DFT results

GaN, layered hexagonal, buckling suppressed by constraint, cation-site dopants Be (25%) and Hf (25%), zero external stress, random alloy modelled by one Ga24Be12Hf12N48 SQS by DFT (PBEsol) (remark: not checked against measurements) -> a 3.319 angstrom, c 4.669 angstrom